CoCuIrRh(11-20) slab in P3m1, No. 156, 6.6 Å thin film by PET-OMat-S (machine-learned potential) => specific surface energy 2.3 J/m2
BaCaSb2Zn in Cmc2_1, No. 36, Ge_Sb (8-fold site), 1 out of 12 by PET-OMat-S (machine-learned potential) => energy of substitution 1.1 eV
BaSr3Au8Al4Sn4 in I4mm by DFT (r2SCAN) => formation energy -0.7 eV/atom
Pd4S3Se5 in R3, No. 146 by MACE-MPA-0 (machine-learned potential) => formation energy -0.2 eV/atom
Au2Ga2Sn(0001) slab in P6_3/mmc, No. 194, 19.1 Å thin film by rev-vdW-DF2 (remark: doubtful) => near-Fermi-level density of states (DOS, window half-width ≈ 0.2 eV) 0.367 states/eV per atom
Hg2InSe(110) slab in C2/m, No. 12, 7.8 Å thin film by HISS => calculated Eg (direct) 1.238 eV
CaPd4Sn2(101) slab in I4/mcm, No. 140, 11.6 Å thin film by hybrid DFT (HSE06) => near-Fermi-level density of states (DOS, window half-width ≈ 0.2 eV) 0.333 states/eV per atom
Ir3Mg2Zn3 in Amm2, No. 38 by DFT (r2SCAN) => cell volume per atom 15 Å3/atom
Zr4Ru in I4/m, neutral Ru-on-Zr antisite, 25-atom cell by N12 => near-Fermi-level density of states (DOS, window half-width ≈ 0.4 eV) 1.067 states/eV per atom
Rh2Si in Pnma, No. 62, Ga_Si, 1 out of 8 by SG4 (remark: doubtful: it includes the strain energy of another functional's geometry) => energy of substitution 1.0 eV
SeSr6Te5 in C2/m, No. 12 by hybrid DFT (HSE06) => formation energy -2.0 eV/atom
Co6FeNi2 in Immm, No. 71 by DFT (r2SCAN) => formation energy 0.0 eV/atom
hafnium oxide in Pbcn, No. 60, N_O, 1 out of 16 by revPBE0 => calculated HOMO-LUMO gap 3.638 eV, total magnetic moment per cell 1 Bohr magnetons, largest local magnetic moment (spin contribution) 0.714 Bohr magnetons
Co6V7 in R-3m, No. 166 by DFT (r2SCAN) => cell volume per atom 12 Å3/atom
Ni3RuSi4Ti4 in Pm, No. 6, Bi_Si (site 4 of 4), 1 out of 8 by DFT (r2SCAN) => lattice parameter a 6.263 angstrom, cell parameter along the b axis 3.758 angstrom, cell parameter along the c axis 7.103 angstrom, average nearest-neighbor distance at the 9-coordinate dopant site 2.694 angstrom, relative change in volume per atom 4.401 %
NiAuZn3 in P21/m, (010) surface, 7.3 Å film by vdW-DF-C09 => vacuum work function 3.9 eV